Simulation summary

DFT (LDA) predicts that tetragonal Fe2PtCo in I4/mmm has a computed electronic band gap of 0.00 eV.

DFT (r2SCAN) predicts that tetragonal Ba4PbTi5O15 in P4/mmm (under uniaxial strain of -1.5% in the [110] direction, other dimensions fixed) has a mean NN distance of 2.138 Å, a shortest Ti nearest-neighbour distance of 1.949 Å and a d_max from Ti to its first coordination shell of 2.006 Å.

DFT (PBE) predicts that monoclinic Ga2AlBAs4 in Pm (ε_[100] = +1.5%, uniaxial) has an effective mass of electrons of 0.19 m_0.

TASK gives hexagonal WSeTe in P6_3mc (ε_[11-20] = +2%, uniaxial) (remark: doubtful) an effective mass of electrons of 0.47 m_0.